Simulation summary

| compound | system | functional | remark | result |
|---|---|---|---|---|
| Si(110), with one H on each top Si atom | reaction Si-H* + SiHCl3 → Si-Cl* + SiH2Cl2, 1.25 nm² cell | rev-vdW-DF2//r²SCAN+rVV10 | r2SCAN+rVV10 missed its lab check on barriers | barrier height measured from the adsorbed state 1.78 eV; saddle-point energy relative to the isolated reactants 1.49 eV |
| a-HfO2 slab with 6.7 surface OH per nm² | reaction O-H* + HfCp2Me2 → O-Hf(C5H5)2Me* + CH4 (HfCp2Me2 = bis(cyclopentadienyl)dimethylhafnium), 1.19 nm² periodic slab model | optB88-vdW//r²SCAN+rVV10 | r2SCAN+rVV10 missed its lab check on barriers; one patch of a glass that a learned potential made | barrier height measured from the adsorbed state 0.88 eV; saddle-point energy relative to the isolated reactants -0.46 eV |
| Pt(111) with 0.9 Br/nm² on the terrace | etch step *Pt + *Br → PtBr(g) (the Pt is an adatom, and takes Br from the terrace), in-plane supercell area: 1.07 nm2 | rev-vdW-DF2//r²SCAN+rVV10 | not checked against measurements; another form of the site takes a further ligand with no barrier; its electronic state is in doubt; the saddle may be that of another motion | energy barrier 0.20 eV; reverse activation barrier relative to the adsorbed products 0.60 eV |
| amorphous SiO2 slab terminated with OH at an areal density of 4.1 nm⁻² | etch step (*O)Si(OH)3 + H2O(g) → *OH + Si(OH)4(g) (H2O breaking the last Si-O back bond, with a neighbouring group of the surface as the proton's relay; once the site has reacted with 2 H2O), four-coordinate Si site, Si-O = 1.62/1.63/1.63/1.63 Å in the initial state, 1.63 Å bond dissociates, 1.45 nm² periodic cell | r²SCAN+rVV10 | this method missed its lab check on barriers; one patch of a glass that a learned potential made; one site of one small amorphous model; the surface is metastable, as it has a lower form | barrier height ΔE‡ above the adsorbed pre-reaction complex 1.69 eV; ΔETS vs. isolated reactants 0.93 eV; Ea,rev (from adsorbed products) 1.13 eV |
| otherwise H-saturated Ge(110) | reaction SnH4(g) → SnH3* + H* (dissociative adsorption) at two bonded surface atoms (bare Ge and bare Ge), 1.36 nm² simulation cell | r²SCAN+rVV10 | this method missed its lab check on barriers | ΔE‡ (from the adsorbed state) 0.32 eV; energy of the transition state above the separated reactants -0.16 eV; reverse reaction barrier 1.85 eV; overall barrier height, largest energy difference between any state and a later, higher one 0.32 eV |
| clean Si(001)-2x1 with its in-plane lattice constant changed by −1.5% | reaction Ge (second layer) + Si (top layer) → Ge (top layer) + Si (second layer) (direct exchange between the top two layers; the two bonded atoms swap places directly, with no adatom or vacancy to help), 2.29 nm² simulation cell | RPBE//r²SCAN+rVV10 | not checked against measurements; a bare dimer is flat rather than buckled in some state | activation energy Ea 1.29 eV; reverse reaction barrier 1.53 eV |
| Ru (0001), bare | reaction CHO2* → CHO* + O* at a full inhibitor layer of HCOOH (bound by HCOOH → CHO2* + ½ H2; 7.6 per nm²), 1.57 nm² periodic slab model | r²SCAN+rVV10 | this method missed its lab check on layers' densities and losses; a higher saddle may lie on the way | reaction barrier 2.16 eV |
| (0001)-oriented β-Si3N4 covered by NH2 and NH species at respective areal densities of 6.0 and 6.0 per nm² | etch step (*N)2(*NH)Zr(NH2) + HF(g) → (*N)2(*NH)ZrF + NH3(g) (HF replacing NH2; Zr in place of the reacting Si atom; the site also has a dative bond to *NH), lateral cell size: 1.50 nm² | rev-vdW-DF2//r²SCAN+rVV10 | r2SCAN+rVV10 missed its lab check on barriers; a barrierless path may exist; a higher saddle may lie on the way; the saddle covers only a later part of the step; the saddle may be that of another motion | energy barrier measured from the path's initial state 0.28 eV; ΔETS vs. isolated reactants -1.59 eV; overall activation barrier including desorption (largest uphill energy difference from any state to a later one) 0.50 eV |
| a-Al2O3 slab with 7.2 surface OH per nm² | reaction Hf(OtBu)4 → Hf(OtBu)3* + OtBu* (Hf(OtBu)4 = tetrakis(tert-butoxo)hafnium), 2.22 nm² periodic slab model | r²SCAN+rVV10 | this method missed its lab check on barriers; includes a surface proton's move; one patch of a glass that a learned potential made; the saddle may be that of another motion; the slab has a lower form | barrier height measured from the adsorbed state 0.89 eV |
| (0001) surface of LaF3 | ligand transfer F* + Sn(acac)2 → acac* + SnF(acac), which hands acac to a top La atom (originally bonded to 9 F), in-plane supercell area: 1.33 nm2 | ωB97M-V//r²SCAN+rVV10 | r2SCAN+rVV10 missed its lab check on barriers; a higher saddle may lie on the way; a lower path may exist; the saddle covers only a later part of the step | barrier height measured from the adsorbed state 0.73 eV; ΔETS (relative to the separated reactants) -0.89 eV |
| amorphous SiO2 network averaging 1/6 OH group per Si atom (model stoichiometry Si36O75H6) | reaction Si-O + H2 → Si-H + H-O of one molecule with one Si-O bond, for the bond with the lowest-energy transition state found | PBE0-D3(BJ) on r²SCAN+rVV10 geometries | barely checked against measurements; the glass is a bond-switching model; probably about 0.2 eV too low, to judge by coupled cluster on molecules | reaction barrier measured from the molecule's most stable state beside the bond 2.12 eV |
| fluorinated anatase TiO2(101) surface bearing 10.3 F per nm² | ligand transfer F* + TiCl4 → Cl* + TiFCl3, which hands Cl to a top Ti atom (originally bonded to 4 O and 2 F), in-plane supercell area: 1.16 nm2 | ωB97M-V//r²SCAN+rVV10 | r2SCAN+rVV10 missed its lab check on barriers; a lower path may exist | barrier height measured from the adsorbed state 0.85 eV; ΔETS (relative to the separated reactants) 0.45 eV; reverse activation barrier relative to the adsorbed products 0.85 eV; maximum energy climb along the path through desorption, from any state to a later one 0.85 eV |